Simulation summary

[SCAN+rVV10] MgHg2ZnS4 in R3m: CBM effective mass = 0.11 m0
[r2SCAN] Mo2SSeTe2 in R3m: CBM effective mass = 0.86 m0
[LDA] C16H11BrO in P1 (remark: doubtful): CBM effective mass = 5.46 m0
[vdW-DF3-opt1] Ti2RuNiAs2 in I-42d, No. 122: CBM effective mass = 1.07 m0
[HSE06] MgAl2SiO6 in R-3, No. 148: CBM effective mass = 0.39 m0
[HSE06+D3(BJ)] C7H5NO5 in P-1, No. 2: CBM effective mass = 3.23 m0
[rSCAN] LiBSe2 in I-42d, No. 122: CBM effective mass = 0.41 m0
[HSE06] Cs3KAg2Sb2 in Pm, No. 6: CBM effective mass = 0.33 m0
[MVS] C6H4S4 in P-1, at 1.5 GPa (remark: doubtful): CBM effective mass = 2.57 m0
[mBJ] In3Ga4AlN8 in Pm, No. 6: CBM effective mass = 0.20 m0
[GFN1-xTB (tight binding)] B6As5Sb in Pm, No. 6, -1% biaxial strain in the (100) plane: CBM effective mass = 0.33 m0
[PBEsol] BaLuTe2F in P4/mmm, No. 123: CBM effective mass = 0.21 m0